DFT results

1. AuCu2In6Pd3 (R-3): DFT (LDA) density of states within about 0.4 eV of the Fermi energy 0.403 states/eV per atom, alloy formation enthalpy from the P-3m1 parent compounds PdAuIn2 and PdCuIn2 9.114 meV/atom
2. GaPY2 (C2/m): hybrid DFT (HSE06) density of states within about 0.4 eV of the Fermi energy 0.363 states/eV per atom, highest Γ-point phonon frequency of the simulation cell 307.3 cm^-1